Calculated properties

transition-state theory on ωB97M-V//r2SCAN+rVV10 gives the reaction [C5H15N2Si]* + Ru(tmm)(CO)3 → [C5H15N2Si]Ru(tmm)(CO)2* + CO (Ru(tmm)(CO)3 = tricarbonyl(trimethylenemethane)ruthenium) at a full inhibitor layer of tris(dimethylamino)(methyl)silane (bound by SiMe(NMe2)3 + H* → SiC5H15N2* + C2H7N; 0.7 per nm²) on methylated a-SiO₂ representing SiOCH, with surface densities of 2.8 nm⁻² for Si-CH₃ and 1.4 nm⁻² for OH (1.45 nm² cell, gas at 10 Pa) (remark: not checked against measurements; an unconfirmed saddle; one patch of a glass that a learned potential made; the slab may have a lower form; with estimated vibrations) a log10 of the net rate per site in s⁻¹ at 150 °C, ignoring competing reactions of -17.3, a log10 of the net rate per site in s⁻¹ at 250 °C, ignoring competing reactions of -14.1 and a log10 of the net rate per site in s⁻¹ at 350 °C, ignoring competing reactions of -11.9.
transition-state theory on HSE06-D3(BJ)//r2SCAN+rVV10 predicts that the reaction [C4H10N]H* + RuO4 → [C4H10N]ORuO2(OH)* at a full inhibitor layer of butylamine (bound by BuNH2 → C4H11N*; 1.7 per nm²), less one molecule per cell, on amorphous Si₃N₄, surface groups: 4.3 NH₂/nm² + 4.3 NH/nm² (1.16 nm² cell, gas at 10 Pa) (remark: not checked against measurements; a higher saddle may lie on the way; a lower path may exist; an unconfirmed saddle; its edge-sharing tetrahedra may be unusually reactive; one patch of a glass that a learned potential made; the adsorbed precursor is ionized, so this holds only at about one per cell; the slab has a lower form; with estimated vibrations) has a log10 of the net rate per site in s⁻¹ at 150 °C, ignoring competing reactions of -0.5, a log10 of the net rate per site in s⁻¹ at 250 °C, ignoring competing reactions of -0.4 and a log10 of the net rate per site in s⁻¹ at 350 °C, ignoring competing reactions of -0.4.
transition-state theory on optB88-vdW//r2SCAN+rVV10 predicts that the reaction [C2H6N]* + MoO2Cl2 → Cl* + [C2H6N]MoO2Cl at a full inhibitor layer of (dimethylamino)trimethylsilane (bound by SiMe3(NMe2) → SiC3H9* + C2H6N*; 0.8 per nm²) on bare a-HfO₂ (1.19 nm² cell, gas at 10 Pa) (remark: not checked against measurements; from a constrained structure, not a true saddle; in the adsorbed product the ligand only bridges to the surface; one patch of a glass that a learned potential made; with estimated vibrations) has a log10 of the net rate per site in s⁻¹ at 250 °C, ignoring competing reactions of 0.2, a log10 of the net rate per site in s⁻¹ at 400 °C, ignoring competing reactions of 0.5 and a log10 of the net rate per site in s⁻¹ at 550 °C, ignoring competing reactions of 0.4.
transition-state theory on r2SCAN+rVV10 predicts that the reaction SiMe3(NMe2) → SiMe3* + NMe2* (SiMe3(NMe2) = (dimethylamino)trimethylsilane) on Mo(110), with half a layer of O in threefold hollows (2×1) (1.12 nm² cell, gas at 10 Pa) (remark: this method missed its lab check on sticking probabilities; the product can fall back, so it assumes a further step that takes 1 s) has a log10 of the net rate per site in s⁻¹ at 150 °C, ignoring competing reactions of 0.0, a log10 of the net rate per site in s⁻¹ at 250 °C, ignoring competing reactions of -0.7, a log10 of the net rate per site in s⁻¹ at 350 °C, ignoring competing reactions of -2.1 and a log10 of the net rate per site in s⁻¹ at 450 °C, ignoring competing reactions of -3.9.
transition-state theory on rev-vdW-DF2//r2SCAN+rVV10 gives the reaction Si(OH)(OtBu)3 → Si(OH)(OtBu)2* + OtBu* (Si(OH)(OtBu)3 = tris(tert-butoxy)(hydroxy)silane) on clean W(110) (1.13 nm² cell, gas at 10 Pa) (remark: this method missed its lab check on sticking probabilities; crowded by its periodic images; the adsorbed molecule has a nearly broken bond; with estimated vibrations) a log10 of the net rate per site in s⁻¹ at 150 °C, ignoring competing reactions of 4.2, a log10 of the net rate per site in s⁻¹ at 250 °C, ignoring competing reactions of 4.2, a log10 of the net rate per site in s⁻¹ at 350 °C, ignoring competing reactions of 4.1 and a log10 of the net rate per site in s⁻¹ at 450 °C, ignoring competing reactions of 3.2.
transition-state theory on optB88-vdW//r2SCAN+rVV10 gives the reaction [C2H3O2]* + Hf(OtBu)4 → OtBu* + [C2H3O2]Hf(OtBu)3* (Hf(OtBu)4 = tetrakis(tert-butoxo)hafnium) at a full inhibitor layer of acetic acid (bound by AcOH → C2H3O2* + ½ H2; 7.6 per nm²), less one molecule per cell, on clean Ru(0001) (1.57 nm² cell, gas at 10 Pa) (remark: not checked against measurements; from a constrained structure, not a true saddle; its electronic state is in doubt; the final products' energy is unknown; with estimated vibrations) a log10 of the net rate per site in s⁻¹ at 150 °C, ignoring competing reactions of -49.4, a log10 of the net rate per site in s⁻¹ at 250 °C, ignoring competing reactions of -41.0 and a log10 of the net rate per site in s⁻¹ at 350 °C, ignoring competing reactions of -35.2.
transition-state theory on r2SCAN+rVV10 gives the reaction [C5H7O2]* + MoO2Cl2 → Cl* + [C5H7O2]MoO2Cl* at a full inhibitor layer of acetylacetone (enol) (bound by Hacac → C5H7O2* + ½ H2; 2.7 per nm²) on clean Cu(111) (1.48 nm² cell, gas at 10 Pa) (remark: not checked against measurements; the adsorbed precursor is ionized, so this holds only at about one per cell; the product can fall back, so it assumes a further step that takes 1 s; with estimated vibrations) a log10 of the net rate per site in s⁻¹ at 250 °C, ignoring competing reactions of -0.1, a log10 of the net rate per site in s⁻¹ at 400 °C, ignoring competing reactions of -3.0 and a log10 of the net rate per site in s⁻¹ at 550 °C, ignoring competing reactions of -4.7.
transition-state theory on ωB97M-V//r2SCAN+rVV10 gives the reaction O-H* + Ru(tmm)(CO)3 → O-Ru(CO)3(tmm·H)* (Ru(tmm)(CO)3 = tricarbonyl(trimethylenemethane)ruthenium) at a full inhibitor layer of bis(dimethylamino)dimethylsilane (bound by SiMe2(NMe2)2 + H* → SiC4H12N* + C2H7N; 1.8 per nm²), less one molecule per cell, on amorphous Al2O3 with 7.2 OH per nm² (1.11 nm² cell, gas at 10 Pa) (remark: not checked against measurements; no saddle was found; one patch of a glass that a learned potential made; the product can fall back, so it assumes a further step that takes 1 s; the products lie above the transition state; the slab has a lower form; with estimated vibrations) a log10 of the net rate per site in s⁻¹ at 150 °C, ignoring competing reactions of -12.4, a log10 of the net rate per site in s⁻¹ at 250 °C, ignoring competing reactions of -12.7 and a log10 of the net rate per site in s⁻¹ at 350 °C, ignoring competing reactions of -12.9.
transition-state theory on rev-vdW-DF2//r2SCAN+rVV10 gives the reaction butanal → C4H7O* + H* (as an enolate) on hydroxylated monoclinic ZrO₂(1̄11) with 4.5 bridging OH nm⁻² (1.33 nm² cell, gas at 10 Pa) (remark: this method missed its lab check on sticking probabilities; a by-product's leaving isn't counted; includes a rearrangement of the surface; the product can fall back, so it assumes a further step that takes 1 s; with estimated vibrations) a log10 of the net rate per site in s⁻¹ at 150 °C, ignoring competing reactions of -7.0, a log10 of the net rate per site in s⁻¹ at 250 °C, ignoring competing reactions of -8.5, a log10 of the net rate per site in s⁻¹ at 350 °C, ignoring competing reactions of -9.5 and a log10 of the net rate per site in s⁻¹ at 450 °C, ignoring competing reactions of -10.2.